{"formula": "PtZnAu2", "sg": "I4/mmm", "xc": "r²SCAN", "remark": "doubtful: the cell and its end members may not have kept one structure", "formation energy referenced to the P4/mmm phases of PtAu₃ and PtZn₃ [meV per atom]": -155.4}